{"compound": "CdZn3S4", "system": "(11-20) slab, slab thickness of about 8 Å, indexed in the ordered cell, S atoms nearest the surface replaced with Te", "method": "r2SCAN", "valence band maximum below the vacuum level [eV]": 6.24}
{"compound": "WSe2", "system": "atomically thin sheet", "method": "PW91", "valence band maximum below the vacuum level [eV]": 5.15}
{"compound": "CdCl2", "space_group": "R-3m", "system": "atomically thin sheet, 1L nanosheet", "method": "PBE+D3(BJ)", "valence band maximum below the vacuum level [eV]": 7.98}
{"compound": "stishovite (SiO2)", "space_group": "P42/mnm", "system": "(100) surface, 10.6 Å film", "experimental value": "SiO2 (amorphous): ionisation energy = 9.4 eV", "method": "HSE06@PBE", "valence band maximum below the vacuum level [eV]": 9.98}
{"compound": "SiGe(100) surface", "space_group": "Iba2", "system": "d_slab = 6.8 Å, hydrogen termination", "method": "PBEsol", "valence band maximum below the vacuum level [eV]": 4.20}
{"compound": "Sc2InAl3N6(10-10) surface", "space_group": "P31m", "system": "9.8 Å thin film", "method": "PBEsol", "valence band maximum below the vacuum level [eV]": 4.39}
{"compound": "WMoTe4", "space_group": "C2/m", "system": "atomically thin sheet, number of layers: 2", "method": "LDA", "valence band maximum below the vacuum level [eV]": 5.01}
{"compound": "3R-MoSe2", "system": "atomically thin sheet, number of layers: 4", "method": "LDA", "remark": "doubtful", "valence band maximum below the vacuum level [eV]": 5.14}
{"compound": "Zn2PBr", "space_group": "R3m", "system": "atomically thin sheet, number of layers: 2", "method": "revPBE+D3(BJ)", "remark": "doubtful", "valence band maximum below the vacuum level [eV]": 4.08}
{"compound": "w-BN", "space_group": "P63mc", "system": "(10-10) surface, 11.1 Å film", "method": "PBE+D2", "valence band maximum below the vacuum level [eV]": 6.42}
{"compound": "1T-SnSe2", "system": "atomically thin sheet, number of layers: 4", "method": "HSE06@PBE", "valence band maximum below the vacuum level [eV]": 6.29}
{"compound": "half-Heusler TiCoSb(110) surface", "space_group": "F-43m", "system": "6.2 Å thin film", "method": "PBE", "valence band maximum below the vacuum level [eV]": 4.22}